orthorhombic CoPtRuV [Pmmm, No. 47] | BLYP (remark: doubtful: it includes the strain energy of another functional's geometry) | VRuPt2–VRuCo2 mixing energy (P4/mmm endmembers as reference): -19.63 meV per atom